First-principles data

compound; space group; functional; remark; result
LuYAu; Pnma; DFT (r2SCAN); -; volume 25 Å³ per atom
Pb2GeS4; P21/c; r2SCAN+rVV10; the crystal is unstable; energy given off on taking up O2 4.38 eV per molecule